{"formula": "glassy tantalum titanium hafnium oxide (Ta0.54Ti0.36Hf0.1O2.27)", "xc": "r2SCAN+rVV10", "remark": "a learned potential made the glass", "specific mass [g/cm3]": 6.70}
{"formula": "glassy aluminum germanium silicon boron oxide (Al0.69Ge0.14Si0.09B0.08O1.615)", "xc": "r2SCAN+rVV10", "remark": "a learned potential made the glass; this method failed its lab check; its conductivities tend to be low", "AF thermal conductivity at 100 K [W m⁻¹ K⁻¹]": 0.478, "AF thermal conductivity at 150 K [W m⁻¹ K⁻¹]": 0.724, "AF thermal conductivity at 200 K [W m⁻¹ K⁻¹]": 0.911, "AF thermal conductivity at 250 K [W m⁻¹ K⁻¹]": 1.05, "AF thermal conductivity at 400 K [W m⁻¹ K⁻¹]": 1.28, "AF thermal conductivity at 500 K [W m⁻¹ K⁻¹]": 1.35}